{"formula": "Cd3ZnSe2Te2", "sg": "Cmm2", "xc": "PBE+D4", "CBM effective mass [m_e]": 0.06}
{"formula": "ordered Ga0.2Al0.8P", "sg": "Cm", "case": "neutral V_P defect (site 2 of 5), 30-atom supercell", "xc": "WC", "total magnetic moment per cell [μ_B]": 0.982, "largest on-site spin moment [μ_B]": 0.113}
{"formula": "PW", "sg": "I41md", "case": "(110) face, t_film = 5.7 Å", "xc": "DFT-PBEsol", "density of electronic states g(E) within roughly 0.2 eV on either side of the Fermi level [states/eV per atom]": 0.797}
{"formula": "GeO6Sc2Zn", "sg": "R3", "case": "neutral Zn_Sc defect (site 1 of 2), 40-atom supercell", "xc": "DFT-PBE", "average displacement of first-nearest-neighbor atoms away from the defect site [angstrom]": 0.003, "max. displacement of host atoms [angstrom]": 0.166}